Calculated properties

compound; symmetry; case; theory; remark; result
tetragonal germanium dioxide; -; N_O center, 1 in 16; DFT-PBEsol; -; "lattice constant a 4.443 Å; length of lattice vector c 2.895 Å; mean distance between the dopant and its 3 nearest neighbours 1.918 Å; per-atom volume change ΔV/V0 0.907 %"
LaAlRu; Imma; -; PET-OMat-S (machine-learned potential); -; cell volume per atom 20.2 Å3/atom
In₂Ga₄As₅Sb; P3m1; -; PET-OMat-S (machine-learned potential); -; bulk modulus K 50 GPa
Ag₂As₂S₃Te₃; Cm; -; PET-OMat-S (machine-learned potential); -; E_f 0.03 eV/atom
KCdSb; P4/nmm; (100) slab, 11.9 Å film; DFT-PBEsol; -; surface energy 0.38 J/m²
InAlS₃; R3̄; I_S center, 1 in 18; DFT-PBE; doubtful; "length of lattice vector c 17.83 Å; mean distance between the dopant and its 4 nearest neighbours 3.090 Å; per-atom volume change ΔV/V0 5.007 %"
Ta5Nb; P2/m; (100) surface, 11.3 Å film; DFT-PBE; -; calculated Eg 0.00 eV
BeZrB; P6̄m2; (112̄0) slab, 8.5 Å film; DFT (r2SCAN); -; vacuum work function 3.74 eV
CoPd; -; film with its surfaces parallel to the (001) planes, about 9 Å thick ({311} on the underlying cubic axes), with Pt for the outermost Pd; DFT-PBE; -; calculated Eg 0.00 eV
Pb₅S₄Te; I4/m; (110) slab, 13.4 Å film; PET-OMat-S (machine-learned potential); -; surface energy 0.25 J/m²
NbW₃SSe₇; P3m1; neutral W_Se center (site 7 of 7), 36-atom cell; rev-vdW-DF2; -; average DOS within approximately ±0.4 eV of the Fermi level 0.291 states/eV per atom
TiPtSi; F4̄3m; (110) slab, 10.4 Å film; SCAN; -; calculated Eg 0.19 eV